First-principles data

transition-state theory on optB88-vdW//r²SCAN+rVV10 run on clean TiN(100) surface, GaCl3 adsorbed on a full inhibitor layer of butanethiol (bound by BuSH → C4H9S* + ½ H2; 5.6 per nm²), supercell area of 1.78 nm² (remark: not checked against measurements; the reference layer relaxed to a lower form; with estimated vibrations) finished: log10 of the molecular desorption rate constant in s⁻¹ at 150 °C = 11.9, log10 of the molecular desorption rate constant in s⁻¹ at 250 °C = 12.7
transition-state theory on optB88-vdW//r²SCAN+rVV10 run on clean copper (111) surface, reaction Ru(dmpd)2 → Ru(dmpd)* + dmpd* (Ru(dmpd)2 = bis(2,4-dimethylpentadienyl)ruthenium) at a full inhibitor layer of butanethiol (bound by BuSH → C4H9S* + ½ H2; 6.1 per nm²), in-plane cell area 1.48 nm², pressure of the gas 10 Pa (remark: not checked against measurements; a surface atom is drawn up, over an unknown barrier; from a constrained structure, not a true saddle; the final products' energy is unknown; with estimated vibrations) finished: base-10 logarithm of the per-site net rate in s⁻¹ at 150 °C, assuming no competing reactions = -40.6, base-10 logarithm of the per-site net rate in s⁻¹ at 250 °C, assuming no competing reactions = -33.0, base-10 logarithm of the per-site net rate in s⁻¹ at 350 °C, assuming no competing reactions = -27.8